Simulation summary

- CaMnAs (P4/nmm), at 4.5 GPa: PBEsol+DMFT largest lasting magnetic moment of any d shell in the paramagnetic regime 2.587 μB, maximum instantaneous local moment of a d shell 2.978 μB
- Pt4NiCu5 (P4/mmm, tetragonal), +1% (001) biaxial strain: PBEsol+DMFT largest lasting magnetic moment of any d shell in the paramagnetic regime 0.466 μB, maximum instantaneous local moment of a d shell 1.007 μB, mass enhancement factor 1.212
- MgNiC2 (P4/nmm, tetragonal): PBEsol+DMFT largest lasting magnetic moment of any d shell in the paramagnetic regime 0.025 μB, maximum instantaneous local moment of a d shell 1.003 μB, mass enhancement factor 1.182
- HfNiSi2 (Pmn21, orthorhombic): PBEsol+DMFT largest lasting magnetic moment of any d shell in the paramagnetic regime 0.021 μB, maximum instantaneous local moment of a d shell 0.974 μB, mass enhancement factor 1.042
- IrCo5Al2 (Amm2, orthorhombic): PBEsol+DMFT largest lasting magnetic moment of any d shell in the paramagnetic regime 0.684 μB, maximum instantaneous local moment of a d shell 1.558 μB, mass enhancement factor 2.037
- CrWF6 (R-3, rhombohedral): PBEsol+DMFT (remark: doubtful: differences from other cells or methods may come from unequal k-meshes, smearings or other settings) largest lasting magnetic moment of any d shell in the paramagnetic regime 3.898 μB, maximum instantaneous local moment of a d shell 3.938 μB
- PtPdAgIn (Pmmm): PBEsol+DMFT largest lasting magnetic moment of any d shell in the paramagnetic regime 0.013 μB, maximum instantaneous local moment of a d shell 0.666 μB, mass enhancement factor 1.007
- Ta2CoPt2CuAl2 (P-4m2, tetragonal): PBEsol+DMFT largest lasting magnetic moment of any d shell in the paramagnetic regime 0.834 μB, maximum instantaneous local moment of a d shell 1.520 μB, mass enhancement factor 1.725
- IrCu2Ni (I4/mmm, tetragonal), -1.6% (100) biaxial strain: PBEsol+DMFT largest lasting magnetic moment of any d shell in the paramagnetic regime 0.271 μB, maximum instantaneous local moment of a d shell 1.026 μB, mass enhancement factor 1.328
- MnPd2In (Fm-3m), +1% biaxial strain in the (001) plane: PBEsol+DMFT largest lasting magnetic moment of any d shell in the paramagnetic regime 3.982 μB, maximum instantaneous local moment of a d shell 4.064 μB
- Mn4Ni5 (I4/mmm, tetragonal), biaxially strained by +3% in the (001) plane, cell otherwise fixed: PBEsol+DMFT (remark: not the ground state) largest lasting magnetic moment of any d shell in the paramagnetic regime 3.438 μB, maximum instantaneous local moment of a d shell 3.620 μB
- Y3RuGa3Ge2 (P-62m, hexagonal): PBEsol+DMFT largest lasting magnetic moment of any d shell in the paramagnetic regime 0.041 μB, maximum instantaneous local moment of a d shell 1.462 μB, mass enhancement factor 1.036